DFT results

compound	case	functional	remark	In 1s binding energy shift in the initial-state approximation, relative to the In mean in the pristine film [eV]	initial-state In 1s core-level binding energy shift relative to the same atom in the defect-free structure [eV]
amorphous In-Ga-Zn-O (In:Ga:Zn = 3:1:2)	In atom (bonded to 5 O; to 6 O without the defect; 2.10 Å from the defect) at an O vacancy holding one H (charge -1; as H on metal; the missing O was bonded to 3 In and 1 Zn; nearest metals In at 1.7 Å, In at 2.1 Å, In at 2.5 Å, In at 2.7 Å and Zn at 3.7 Å)	r2SCAN	not checked against measurements; a learned potential made the glass; it may ionize in a larger cell; metals trap two of the electrons, and in HSE06 such forms are almost never as stable as charge +1; without the cell's charged background, about 0.2 eV higher per unit of positive charge; with the core hole its sign may differ	0.31	0.42
amorphous InGaZnO4 with a low mass density of 4.75 g cm⁻³	In atom (bonded to 5 O; 2.53 Å from the defect) at interstitial H (charge +1; as a hydroxyl; nearest metals In at 2.5 Å, In at 2.5 Å, Zn at 2.6 Å, In at 2.7 Å and In at 2.7 Å)	r2SCAN	not checked against measurements; a learned potential made the glass; without the cell's charged background, about 0.2 eV higher per unit of positive charge; with the core hole its sign may differ	0.24	0.35
amorphous In-Ga-Zn-O (In:Ga:Zn = 3:2:1)	In atom (bonded to 4 O; to 5 O without the defect; 2.63 Å from the defect) at an O vacancy (charge 0; the missing O was bonded to 2 In, 1 Ga and 1 Zn; nearest metals Zn at 1.7 Å, Ga at 1.7 Å, In at 2.6 Å, In at 3.0 Å and In at 3.7 Å)	r2SCAN	not checked against measurements; a learned potential made the glass; with the core hole its sign may differ	0.56	0.20
amorphous In-Ga-Zn oxide (In:Ga:Zn = 5:1:6)	In atom (bonded to 5 O; 3.74 Å from the defect) at an O vacancy (charge 0; the missing O was bonded to 1 In, 1 Ga and 1 Zn; nearest metals Zn at 1.5 Å, Ga at 1.7 Å, In at 2.7 Å, Zn at 3.2 Å and Zn at 3.4 Å)	r2SCAN	not checked against measurements; a learned potential made the glass; it may ionize in a larger cell; with the core hole its sign may differ	-0.08	-0.12
amorphous In-Ga-Zn-O (In:Ga:Zn = 5:1:3)	In atom (bonded to 5 O; 2.87 Å from the defect) at interstitial H (charge +1; as a hydroxyl; nearest metals Zn at 2.2 Å, Ga at 2.4 Å, In at 2.5 Å, In at 2.8 Å and In at 2.9 Å)	r2SCAN	not checked against measurements; a learned potential made the glass; without the cell's charged background, about 0.2 eV higher per unit of positive charge; with the core hole its sign may differ	0.02	0.05
amorphous InGaO_x (In/Ga = 3/1)	In atom (bonded to 5 O and 1 H; to 6 O without the defect; 2.03 Å from the defect) at an O vacancy holding one H (charge +1; as H on metal; the missing O was bonded to 3 In and 1 Ga; nearest metals Ga at 1.7 Å, In at 2.2 Å, In at 2.5 Å, Ga at 3.3 Å and In at 3.4 Å)	r2SCAN	not checked against measurements; a learned potential made the glass; without the cell's charged background, about 0.2 eV higher per unit of positive charge; with the core hole its sign may differ	0.34	0.26
amorphous In-Ga-Zn-O (In:Ga:Zn = 4:1:1)	In atom (bonded to 5 O and 1 H; to 6 O without the defect; 2.19 Å from the defect) at an O vacancy holding two H (charge +2; as one H on metal and a hydroxyl; the missing O was bonded to 3 In and 1 Ga; nearest metals In at 2.2 Å, In at 2.2 Å, In at 2.3 Å, Ga at 2.4 Å and In at 3.1 Å)	r2SCAN	not checked against measurements; a learned potential made the glass; without the cell's charged background, about 0.2 eV higher per unit of positive charge; with the core hole its sign may differ	0.29	0.41
amorphous In-Ga-Zn-O (In:Ga:Zn = 4:2:3)	In atom (bonded to 5 O; 3.22 Å from the defect) at interstitial H (charge -1; as H on metal; nearest metals In at 1.9 Å, In at 1.9 Å, Ga at 2.8 Å, Ga at 2.9 Å and In at 3.2 Å)	r2SCAN	not checked against measurements; a learned potential made the glass; usually not the lowest form at this charge; without the cell's charged background, about 0.2 eV higher per unit of positive charge; with the core hole its sign may differ	-0.27	-0.08
amorphous InZnO_x (In/Zn = 2/1)	In atom (bonded to 6 O; 3.56 Å from the defect) at an O vacancy holding two H (charge +2; as one H on metal and a hydroxyl; the missing O was bonded to 4 In; nearest metals In at 2.1 Å, In at 2.2 Å, In at 2.7 Å, In at 3.1 Å and In at 3.5 Å)	r2SCAN	not checked against measurements; a learned potential made the glass; without the cell's charged background, about 0.2 eV higher per unit of positive charge; with the core hole its sign may differ	0.14	0.11
amorphous In-Ga-Zn-O (In:Ga:Zn = 2:1:1)	In atom (bonded to 6 O; 2.57 Å from the defect) at interstitial H (charge -1; as a hydroxyl; nearest metals Zn at 2.3 Å, In at 2.6 Å, In at 2.7 Å, In at 3.0 Å and In at 3.0 Å)	r2SCAN	not checked against measurements; a learned potential made the glass; it may ionize in a larger cell; metals trap two of the electrons, and in HSE06 such forms are almost never as stable as charge +1; without the cell's charged background, about 0.2 eV higher per unit of positive charge; with the core hole its sign may differ	-0.07	0.21
amorphous In-Ga-Zn-O (In:Ga:Zn = 1:2:1)	In atom (bonded to 5 O; to 6 O without the defect; 3.66 Å from the defect) at an O vacancy (charge +2; the missing O was bonded to 1 Ga and 3 Zn; nearest metals Zn at 2.2 Å, Zn at 2.4 Å, Ga at 2.7 Å, Zn at 2.9 Å and In at 3.5 Å)	r2SCAN	not checked against measurements; a learned potential made the glass; without the cell's charged background, about 0.2 eV higher per unit of positive charge; with the core hole its sign may differ	0.18	0.30
amorphous In-Ga-Zn-O (In:Ga:Zn = 10:1:1)	In atom (neighbours O at 2.10, 2.14, 2.18 and 2.27 Å; H at 1.90 Å; nearest metal In at 3.27 Å; 1.9 Å from the defect) at an O vacancy holding one H (charge +1; as H on metal; the missing O was bonded to 3 In; nearest metals In at 2.1 Å, In at 2.2 Å, In at 2.3 Å, In at 3.5 Å and In at 3.8 Å)	r2SCAN	not checked against measurements; a learned potential made the glass; without the cell's charged background, about 0.2 eV higher per unit of positive charge; with the core hole its sign may differ	0.69	0.48
amorphous In-Ga oxide (In:Ga = 1:2)	In atom (bonded to 6 O; 2.70 Å from the defect) at an O vacancy holding two H (charge +2; as one H on metal and a hydroxyl; the missing O was bonded to 1 In and 2 Ga; nearest metals Ga at 1.8 Å, In at 2.1 Å, Ga at 2.2 Å, In at 3.3 Å and Ga at 3.6 Å)	r2SCAN	not checked against measurements; a learned potential made the glass; the structure isn't a minimum in HSE06; without the cell's charged background, about 0.2 eV higher per unit of positive charge; with the core hole its sign may differ	-0.38	0.12
amorphous In2O3	In atom (bonded to 4 O; 2.81 Å from the defect) at interstitial H (charge +1; as a hydroxyl; nearest metals In at 2.6 Å, In at 2.6 Å, In at 2.8 Å, In at 2.8 Å and In at 3.5 Å)	r2SCAN	not checked against measurements; a learned potential made the glass; without the cell's charged background, about 0.2 eV higher per unit of positive charge; with the core hole its sign may differ	-0.10	0.15
amorphous In-Ga-Zn oxide (In:Ga:Zn = 1:4:1)	In atom (with a share of the trapped electrons; neighbours O at 2.10, 2.13 and 2.59 Å; nearest metal In at 2.88 Å; 2.77 Å from the defect) at interstitial H (charge -1; as a hydroxyl; nearest metals Ga at 2.6 Å, In at 2.7 Å, In at 2.8 Å, In at 2.9 Å and Zn at 2.9 Å)	r2SCAN	not checked against measurements; a learned potential made the glass; metals trap two of the electrons, and in HSE06 such forms are almost never as stable as charge +1; includes a lasting rearrangement of the glass; without the cell's charged background, about 0.2 eV higher per unit of positive charge; with the core hole its sign may differ	0.23	0.65
amorphous In-Ga oxide (In:Ga = 2:1)	In atom (bonded to 6 O; 2.62 Å from the defect) at an O vacancy holding two H (charge +2; as one H on metal and a hydroxyl; the missing O was bonded to 4 In; nearest metals In at 2.1 Å, In at 2.2 Å, In at 2.3 Å, In at 2.6 Å and In at 3.6 Å)	r2SCAN	not checked against measurements; a learned potential made the glass; without the cell's charged background, about 0.2 eV higher per unit of positive charge; with the core hole its sign may differ	0.47	0.49
amorphous In-Ga-Zn-O (In:Ga:Zn = 2:2:1)	In atom (bonded to 6 O; 3.54 Å from the defect) at interstitial H (charge -1; as H on metal; nearest metals Ga at 1.6 Å, Ga at 2.4 Å, Zn at 2.5 Å, Zn at 3.0 Å and In at 3.5 Å)	r2SCAN	not checked against measurements; a learned potential made the glass; usually not the lowest form at this charge; includes a lasting rearrangement of the glass; without the cell's charged background, about 0.2 eV higher per unit of positive charge; with the core hole its sign may differ	-0.04	0.07
amorphous InZnO_x (In/Zn = 1/3)	In atom (bonded to 5 O; 2.71 Å from the defect) at an O vacancy holding one H (charge +1; as H on metal; the missing O was bonded to 2 In and 1 Zn; nearest metals Zn at 1.8 Å, In at 2.1 Å, Zn at 2.7 Å, In at 2.7 Å and Zn at 2.9 Å)	r2SCAN	not checked against measurements; a learned potential made the glass; includes a lasting rearrangement of the glass; without the cell's charged background, about 0.2 eV higher per unit of positive charge; with the core hole its sign may differ	0.11	0.42
amorphous In-Ga-Zn-O (In:Ga:Zn = 2:1:2)	In atom (bonded to 5 O; to 6 O without the defect; 2.54 Å from the defect) at an O vacancy (charge 0; the missing O was bonded to 3 In; nearest metals In at 1.8 Å, In at 1.9 Å, In at 2.5 Å, In at 3.2 Å and Zn at 3.5 Å)	r2SCAN	not checked against measurements; a learned potential made the glass; with the core hole its sign may differ	0.48	0.23